Computed values

Sr2MnCmO6 (P21/c, #14) by r²SCAN+U → absolute value of the spin moment μS at the Mn site (SOC included) 2.86 μB, Cm-site μ_spin magnitude (incl. SO coupling) 5.32 μB, net spin magnetic moment including spin–orbit interaction 8.83 μB per formula unit